Calculated properties

[r²SCAN+rVV10] iron tantalum selenide (FeTaSe₄) in P2/m: Drude plasma frequency = 1.60 eV, vF,rms = 3.03 ×10⁵ m/s, λ × ρ0 = 64.0 ×10⁻¹⁶ Ω m², minimum plasma frequency = 0.64 eV, maximum plasma energy ħω_p = 2.21 eV, resistivity scaling figure of merit ρλ for the best axis = 35.4 ×10⁻¹⁶ Ω m²